First-principles data

* BaMn₂GeAs [I4mm]: r2SCAN formation energy -0.70 eV/atom
* magnesium dihydroxide [P4₁2₁2]: r2SCAN+D3 net magnetic moment 0.00 μB/atom